Crystal	System	Functional	Remark	Shortest bond from adsorbate S to surface Au [Å]
adsorbed H2S on bare Au(111)	coverage 0.86 per nm², intact	rev-vdW-DF2	the real surface's reconstruction is left out	2.67